amorphous Al2O3 with an amorphous ZrO2 overlayer, Al atom (bonded to 4 O at 1.71 to 1.85 Å; 2.7 Å from the defect's centre; 4.4 Å into the amorphous Al2O3 from the interface) at an O vacancy (charge +2; 5.2 Å into the amorphous Al2O3 from the interface) in a stack | HSE06 (remark: one small model of the interface; includes a wider rearrangement of the stack) | intrinsic-atomic-orbital (IAO) charge of Al (ground state): 1.38 e
GaN(0001) with an overlayer of Al2SiO5, Al atom (bonded to 5 O at 1.75 to 2.06 Å; 4.5 Å into the amorphous Al2SiO5 from the interface at the Ga face (0001) of GaN) in a stack | HSE06 (remark: one small model of the interface) | intrinsic-atomic-orbital (IAO) charge of Al (ground state): 1.35 e
amorphous Al2O3 on monolayer WSe2, Al atom (bonded to 4 O at 1.74 to 1.82 Å; 2.2 Å into the amorphous Al2O3 from the interface) in a stack | HSE06 on HSE06+D3(BJ) geometries (remark: one small model of the interface) | intrinsic-atomic-orbital (IAO) charge of Al (ground state): 1.35 e
Al2O3/Ga-terminated GaAs(001), Al atom (bonded to 5 O at 1.84 to 2.05 Å; 1.8 Å into the amorphous Al2O3 from the interface) in a stack | HSE06 (remark: one small model of the interface) | intrinsic-atomic-orbital (IAO) charge of Al (ground state): 1.35 e